Simulation summary

At the Boltzmann equation in the hybrid HSE06 level, triclinic K₃Na₃Ni₄O₈ (space group P1, no. 1) (temperature: 300) shows a mean width of the phonons, as a share of their frequency, at 300 K by the Boltzmann equation in HSE06 of 4.09 % and a share of the lattice thermal conductivity that is tunnelling between modes at 300 K by the Boltzmann equation in HSE06 of 26.38 %.
At the r²SCAN+rVV10 level, rhombohedral K2Sn2O3 (space group R-3m) shows a density of 4.16 g/cm³, an energy above competing phases of 8 meV/atom and a cohesive energy of 4.10 eV/atom. In the lab, it shows a density of 3.98 g/cm³ (rhombohedral).
According to r²SCAN+rVV10, tetragonal zinc tin diphosphide (space group P-4m2, no. 115) has a net moment of 0.00 μB per atom.
According to BSE on r²SCAN, orthorhombic trifluorosulfonium tetrafluoroborate (space group P2₁2₁2₁, no. 19) (element: S) has a depth of the S K edge's first peak under the conduction band by the Bethe-Salpeter equation of 7.8 eV and a linear dichroism of the S K edge of 0.89 Mb.